{"compound": "second saddle point along the reaction coordinate for In–P cleavage by OH⁻ in water (InP modeled as an InCl2(H2O)-PH2 cluster)", "system": "3 further explicit waters, etchant at 1 mol/L, hydrolysis; at this point: In-P breaks", "method": "B3LYP-D4/C-PCM", "In–P distance to the leaving group [angstrom]": 3.692, "imaginary frequency magnitude [1/cm]": 33}
{"compound": "vacuum-separated Hf0.5Zr0.5O2 (110) slab containing 8 cation layers and constructed from the monoclinic structure (space group P21/c)", "system": "Hf and Zr planes interleaved one by one, top and bottom faces each gaining 1 O as peroxide per 38 Å² cell", "method": "r2SCAN+rVV10", "remark": "not checked against measurements", "effective coordination number (ECN) in cation layer 1, counting from the face with higher E_vac": 5.6, "effective coordination number (ECN) in cation layer 2, counting from the face with higher E_vac": 6.9, "effective coordination number (ECN) in cation layer 3, counting from the face with higher E_vac": 6.7, "effective coordination number (ECN) in cation layer 4, counting from the face with higher E_vac": 6.7, "effective coordination number (ECN) in cation layer 5, counting from the face with higher E_vac": 6.7, "effective coordination number (ECN) in cation layer 6, counting from the face with higher E_vac": 6.7}
{"compound": "Se vacancy with added NH near the interface of amorphous HfO2 on monolayer WSe2", "system": "d = 1.6 Å from interface 1 into ML WSe2", "method": "HSE06+D3(BJ)", "remark": "one site in one model; shallow levels aren't counted; the passivant doesn't stay bonded at the defect", "q_stable at EF = EV(monolayer WSe2) [e]": 0.00, "charge state with the lowest formation energy for EF at the CBM of ML WSe2 [e]": -2}
{"compound": "Nb interstitial in hydrogenated amorphous silicon nitride (a-SiN:H, 20 at.% H)", "system": "q = +2, EF = Eg/2 above the VBM, average of the lowest-energy sites of all cells", "method": "PBEsol on r2SCAN geometries", "remark": "not checked against measurements; the glass is a bond-switching model", "incorporation energy with respect to bulk Nb [eV]": 2.57, "dissolution energy with respect to a free Nb atom [eV]": -5.13}
{"compound": "V_N–F pair near the Si3N4/Al0.25Ga0.75N heterointerface on the polar faces", "system": "within Al0.25Ga0.75N at 1.4 Å from interface 1, formed by Si3N4 and the metal-polar (0001) surface of Al0.25Ga0.75N", "method": "HISS", "remark": "one site in one model; the same calculation in HSE06 missed its lab check", "(+2/0) charge transition level above the VBM of Al0.25Ga0.75N [eV]": 3.30}
{"compound": "H3PO4-promoted Si–O hydrolysis in water of Si(CH3)3-OH (a cluster model of low-k organosilicate glass)", "system": "3 additional explicit water molecules, 1 M etchant, associative mechanism", "method": "PBE0-D3(BJ)/SMD//B3LYP-D4", "remark": "this method missed its lab check", "Gibbs free energy barrier at 25 °C (largest rise from the reactants or any preceding minimum) [kJ mol⁻¹]": 79.6, "log10 of the Eyring rate constant per bond (s⁻¹) at 25 °C and 1 M etchant": -1.2}
{"compound": "gaseous CH2SiMe3", "system": "name: trimethylsilylmethyl radical", "method": "binary-encounter-Bethe (BEB) theory on G0W0 levels//ωB97X-D3(BJ)", "remark": "not checked against measurements", "total cross section for ionization by electron impact at 70 eV [Å²]": 16.2, "total cross section for ionization by electron impact at 100 eV [Å²]": 15.4, "total cross section for ionization by electron impact at 200 eV [Å²]": 11.9, "total cross section for ionization by electron impact at 500 eV [Å²]": 6.81, "total cross section for ionization by electron impact at 1000 eV [Å²]": 4.08}
{"compound": "amorphous gallium zinc oxide with an atomic Ga:Zn ratio of 5:1", "system": "O atom (neighbours Ga at 1.81 Å (which has 4 O), Ga at 1.91 Å (3 O), Zn at 1.94 Å (4 O); 3.16 Å from the defect) at an O vacancy (charge 0; the missing O was bonded to 3 Ga; nearest metals Ga at 1.6 Å, Ga at 1.6 Å, Ga at 2.9 Å, Zn at 3.7 Å and Ga at 3.7 Å), broadened by 1 eV, energy scale aligned to the experimental peak of ZnO", "method": "LAK with a full core hole on r2SCAN geometries", "remark": "such values missed their lab check; a learned potential made the glass", "oxygen K-edge XAS onset (0.25 Mb cross-section threshold) [eV]": 532.23, "O K-edge absorption centroid position in the 528–548 eV window [eV]": 538.74, "position of the 1st of 3 absorption peaks at the O K edge [eV]": 534.3, "O K-edge NEXAFS peak energy (2nd peak out of 3) [eV]": 538.4, "O K-edge photoabsorption peak location (no. 3 of 3) [eV]": 544.3}
{"compound": "amorphous In-Ga-Zn oxide (In:Ga:Zn = 1:2:1)", "system": "In atom (neighbours O at 2.04, 2.06, 2.16, 2.33, 2.33 and 2.37 Å; nearest metal Ga at 3.16 Å), defect-free, quenched sample 8", "method": "HSE06 ΔSCF on r2SCAN geometries", "remark": "not checked against measurements; a learned potential made the glass", "In 3d core-level binding energy shift relative to the In average in the defect-free film [eV]": 0.06}
{"compound": "amorphous In-Ga-Zn oxide (In:Ga:Zn = 2:3:1)", "system": "O atom (neighbours Ga at 1.94 Å (which has 5 O), In at 2.12 Å (6 O), Ga at 2.14 Å (5 O), In at 2.25 Å (5 O); 3.74 Å from the defect) at an O vacancy holding one H (charge +1; as H on metal; the missing O was bonded to 1 In and 2 Ga; nearest metals Ga at 1.8 Å, In at 2.2 Å, Ga at 2.5 Å, Ga at 3.4 Å and Ga at 3.8 Å)", "method": "LAK ΔSCF on r2SCAN geometries", "remark": "not checked against measurements; a learned potential made the glass; without the cell's charged background, about 0.2 eV higher per unit of positive charge", "O 1s core-level binding energy shift relative to the O average in the defect-free film [eV]": -0.31}
{"compound": "the gas-phase oxidative addition MoBr4 + CH3CH2I → Mo(C2H5)Br4I", "method": "ωB97M-V on a saddle from the learned potential OrbMol-v2", "remark": "not checked against measurements; DFT didn't confirm this saddle; backside and radical paths weren't searched", "transition-state electronic energy relative to the separated reactants, triplet path [kJ mol⁻¹]": 181.5}
{"compound": "Al2O3 on (0001) Al0.25Ga0.75N", "system": "O atom (bonded to 3 Al at 1.84 to 1.86 Å; 2.7 Å from the defect's centre; 5.0 Å into the amorphous Al2O3 from the interface at the Ga face (0001) of Al0.25Ga0.75N) at an O vacancy (charge +2; 3.6 Å into the amorphous Al2O3 from the interface at the Ga face (0001) of Al0.25Ga0.75N) in a stack", "method": "r2SCAN ΔSCF on HSE06 geometries", "remark": "atoms' shifts narrowly missed their lab check; one small model of the interface; the glass has partly ordered; includes a wider rearrangement of the stack", "ΔBE(O 1s) vs. the interior mean of defect-free amorphous Al2O3 [eV]": 0.99}
{"compound": "a 3-atom Pd cluster on bare C54-TiSi2(001)", "system": "lowest form found, including any reaction with the surface", "method": "RPBE", "remark": "the same calculation in r2SCAN+rVV10 missed its lab check; may include a change of the surface itself; it reacts with the surface, and a lower structure may well be missing; the thin slab distorts; the surface is metastable, as it has a lower form", "−E_form per atom of the adsorbed cluster, relative to isolated adatoms (positive = stable) [eV]": -0.20, "per-atom atomization energy of the supported cluster, to free atoms and the bare surface [eV]": 3.92}
{"compound": "the reaction TiCpCl3* + SiCl3* → TiCpCl2* + SiCl4* on Si/Ti-terminated Ti5Si3(0001)", "method": "RPBE//rev-vdW-DF2", "remark": "the program warned about an electronic state; close to its periodic image, so may depend on the cell's size; only an estimate, as no saddle converged", "activation barrier with respect to the separately adsorbed reactants [eV]": 2.31}
{"compound": "3C-SiC", "system": "vacancy–aluminum defect pair (v_C–Al_Si), 3C polytype, charge 0, spin 1/2, about Cs symmetry, nucleus: Si with 3 C at 1.86 to 1.91 Å, 3.22 Å from the atom with the most spin, mean of 2 alike", "method": "r2SCAN on HSE06 geometries", "Voronoi spin population of the atom [electrons]": 0.110}
{"compound": "amorphous form of ZrF4", "system": "reaction Zr(OCH3)* + F* + Si(CH3)3(OCH3)(g) → Zr(OCH3)2* + SiF(CH3)3(g) at a top Zr atom (originally bonded to 6 F), in-plane supercell area: 1.39 nm2", "method": "ωB97M-V//r2SCAN+rVV10", "remark": "not checked against measurements; one site of one small amorphous model", "ΔE of ligand uptake [eV]": -0.29}
{"compound": "SiH2CH3 adsorbed on the Cl-precovered (8.1 nm⁻²), Si-terminated (112) surface of tetragonal MoSi2", "system": "periodic surface cell of 1.24 square nanometres", "method": "optB88-vdW//rev-vdW-DF2", "remark": "the same calculation in rev-vdW-DF2 missed its lab check on clean surfaces; the surface itself rearranges; the layer rearranges into a higher form than its reference, and a lower one may exist; an adsorbed state may be short-lived; the layer has a lower arrangement that the search missed; may include a further rebuilding of the surface", "formation energy E_f with respect to gaseous CH4, SiH4 and H2 [eV]": 0.32, "adsorption energy relative to that on the clean surface (positive = destabilized) [eV]": 0.98}
{"compound": "5-atom Sn cluster on Ru(0001) covered by a full monolayer of H in fcc hollow sites", "system": "putative global minimum, unreacted with the surface", "method": "RPBE", "remark": "the same calculation in r2SCAN+rVV10 missed its lab check", "per-atom atomization energy of the supported cluster, to free atoms and the bare surface [eV]": 2.76, "energy to split into supported clusters of 3 and 2 atoms [eV]": -0.20}
{"compound": "Mo", "space_group": "Im-3m", "system": "Cu_Mo–S_Mo defect pair, 108-site cell, d = 2.96 Å (sites 2.73 Å apart), no host neighbours in common", "method": "r²SCAN", "d_min(S-Mo) [angstrom]": 2.48, "offset Δr(S) from the lattice site [angstrom]": 0.25}
{"compound": "*NiCl2 → *NiCl + *Cl on NiAl(100) (Al-terminated)", "method": "harmonic transition-state theory on optB88-vdW//rev-vdW-DF2", "remark": "the same calculation in rev-vdW-DF2 missed its lab check on barriers; it probably has a faster way to split", "base-10 logarithm of the forward reaction rate constant in s⁻¹ at 200 °C": 11.0, "base-10 logarithm of the forward reaction rate constant in s⁻¹ at 300 °C": 11.3, "base-10 logarithm of the forward reaction rate constant in s⁻¹ at 400 °C": 11.5, "log10 of the reverse rate coefficient in s⁻¹ per surface site at 300 °C, for unit coverages of the reacting species": 9.6, "log10 of the reaction probability per gas-surface collision at 300 °C": 0.0}
{"compound": "Al(C2H5)3 adsorbed on Al-terminated γ-TiAl(110) precovered with 6.6 C2H5 per nm²", "system": "periodic surface cell of 1.37 square nanometres", "method": "optB88-vdW//rev-vdW-DF2", "remark": "the same calculation in rev-vdW-DF2 missed its lab check on clean surfaces; the surface itself rearranges; an adsorbed state may be short-lived; it may split as it lands; may include a further rebuilding of the surface; it binds differently on the clean surface", "adsorption energy relative to that on the clean surface (positive = destabilized) [eV]": 0.24}
{"compound": "anatase-type TiO2 with a clean exposed (101) plane", "system": "ordered monolayer of the carboxylic acid C12H22O2 (R-COOH → RCOO* + H*, R = undec-10-enyl, H* on a surface anion), 2-molecule cell, 5.17 molecules/nm²", "method": "rev-vdW-DF2", "remark": "this kind of calculation missed its lab check", "monolayer thickness d between the uppermost atoms of the uncoated substrate and of the molecules, neglecting H [angstrom]": 14.5}
{"compound": "gas-phase dissociation Cu(nacnac)(PF3) → Cu(PF3) + nacnac", "system": "nacnac: N,N'-dimethyl-2,4-pentanediiminato", "method": "PBE0-D3(BJ)//ωB97X-D3(BJ)", "remark": "not checked against measurements", "0 K bond dissociation energy [eV]": 4.40}
{"compound": "ordered Sc0.125Al0.875N", "space_group": "Cm", "system": "strontium replacing aluminum, ordered alloy, Wyckoff position 2a, coordinated by 4 N at an average distance of 1.91 Å", "method": "r2SCAN with HSE06 band edges + a polaron self-interaction correction", "remark": "this method missed its lab check on levels", "zero-phonon line (ZPL) for electron capture at q = 0 [eV]": 3.74, "relaxation energy for electron capture in charge state 0 [eV]": 0.69, "average vibrational quantum for electron capture by a centre of charge 0 [meV]": 73, "lower limit of the Huang-Rhys parameter for electron capture at q = 0": 9.5, "classical barrier for nonradiative electron capture in the 0 charge state [eV]": 3.37, "emission bandwidth at 300 K for electron capture by a center of charge 0 [eV]": 0.56}
{"compound": "amorphous In-Ga-Zn oxide (In:Ga:Zn = 1:4:1)", "system": "O atom (bonded to 1 In and 2 Ga; 3.86 Å from the defect) at interstitial H (charge +1; as a hydroxyl; nearest metals Ga at 2.4 Å, Ga at 2.4 Å, Ga at 2.7 Å, In at 3.1 Å and Ga at 3.1 Å)", "method": "r²SCAN", "remark": "not checked against measurements; a learned potential made the glass; without the cell's charged background, about 0.2 eV higher per unit of positive charge; with the core hole its sign may differ", "initial-state ΔBE(O 1s) vs. the O mean in the defect-free film [eV]": 0.32, "O 1s binding energy shift in the initial-state approximation, relative to the same atom without the defect [eV]": 0.26}
{"compound": "monoclinic ZrO2", "space_group": "P21/c", "system": "fluorine–chlorine defect pair (F_i–Cl_O), charge -1, spin 1/2, on the O site with 3 Zr at a mean 2.09 Å, about C1 symmetry, nucleus: F with 3 Zr at 2.14 to 2.56 Å and 1 O at 2.29 Å, part of the defect, 3.37 Å from the atom with the most spin", "method": "HSE", "remark": "in a test radical the isotropic part was over 25% off the all-electron value", "a_iso(¹⁹F) [MHz]": 18.8, "axial component b of the fluorine-19 hyperfine interaction (A∥ = a_iso + 2b) [MHz]": 5.41}
{"compound": "Si", "space_group": "Fd-3m", "system": "30° Shockley partial dislocation with an Au interstitial, Burgers vector 1/6⟨112⟩, line along ⟨110⟩, glide plane (111), core structure: glide set, with its core atoms paired along the line, one defect per 15.4 Å of line", "method": "HSE06 on r2SCAN geometries", "remark": "the same calculation in r2SCAN missed its lab check", "segregation energy to the dislocation with EF at VBM + 0.16 eV, sign chosen so that positive means attraction [eV]": 1.44, "segregation energy to the dislocation with EF at VBM + 1.11 eV, sign chosen so that positive means attraction [eV]": 1.88}
{"compound": "sapphire (Al2O3)", "system": "calcium–carbon defect pair (Ca_Al–C_Al), charge -3, spin 1/2, about C1 symmetry, nucleus: O with 3 Al at 1.75 to 1.83 Å, 2.4 Å from the atom with the most spin", "method": "PBEsol on HSE06 geometries", "¹⁷O Fermi contact term [MHz]": -53.2, "A_dip(¹⁷O) (A∥ = A_iso + 2A_dip) [MHz]": -11.4, "¹⁷O quadrupolar coupling constant CQ [MHz]": 3.05, "Voronoi spin population of the atom [electrons]": 0.073}
{"compound": "amorphous indium zinc oxide with an atomic In:Zn ratio of 2:1", "system": "Zn atom (bonded to 4 O; 3.96 Å from the defect) at an O vacancy holding one H (charge -1; as H on metal; the missing O was bonded to 2 In and 1 Zn; nearest metals In at 1.4 Å, In at 2.0 Å, Zn at 3.1 Å, Zn at 3.2 Å and In at 3.7 Å)", "method": "r²SCAN", "remark": "not checked against measurements; a learned potential made the glass; metals trap two of the electrons, and in HSE06 such forms are almost never as stable as charge +1; includes a lasting rearrangement of the glass; without the cell's charged background, about 0.2 eV higher per unit of positive charge; with the core hole its sign may differ", "initial-state ΔBE(Zn 1s) vs. the Zn mean in the defect-free film [eV]": 0.22, "Zn 1s binding energy shift in the initial-state approximation, relative to the same atom without the defect [eV]": 0.14}
{"compound": "O2* → 2 O* on Rh(100)", "method": "optB88-vdW//rev-vdW-DF2", "remark": "not checked against measurements", "surface reaction energy ΔE, each adsorbate in its own cell [eV]": -2.43}
{"compound": "non-crystalline InGaZnO4 formed by cooling at 3 kelvin per picosecond", "system": "O atom (bonded to 2 Ga and 1 Zn; 3.41 Å from the defect) at an O vacancy (charge +2; the missing O was bonded to 1 Ga and 2 Zn; nearest metals Zn at 2.1 Å, Ga at 2.1 Å, Zn at 2.9 Å, In at 2.9 Å and Ga at 3.1 Å)", "method": "r²SCAN", "remark": "such values missed their lab check; a learned potential made the glass; includes a lasting rearrangement of the glass", "¹⁷O C_Q [MHz]": 4.54, "asymmetry parameter η of the electric field gradient tensor": 0.52}
{"compound": "amorphous oxide with a metal composition of In:Ga:Zn = 4:2:3", "system": "nearest metal to an H on metal at an O vacancy holding one H (charge -1; with two electrons trapped on metals)", "method": "HSE06 ΔSCF on r2SCAN geometries", "remark": "not checked against measurements; a learned potential made the glass; without the cell's charged background, about 0.2 eV higher per unit of positive charge; most sites may ionize in a larger cell; some sites include a lasting rearrangement of the glass; most sites are probably less stable than at charge +1", "mean In 3d core-level binding-energy shift over 6 In sites (relative to the In mean in the defect-free film) [eV]": 0.13, "ΔEB(In 3d) relative to the In average in the defect-free film (minimum of 6 In sites) [eV]": -0.32, "ΔBE(In 3d) relative to the In mean in the defect-free film (max of 6 In sites) [eV]": 0.56}